With DFT (r2SCAN), we obtain for Y2O2(O2) in P21/c a smallest commensurate supercell area on Si(111) with at most 2% strain of 180 Å² and a lattice mismatch strain with Si(111) at the best simple match of 2.7 %.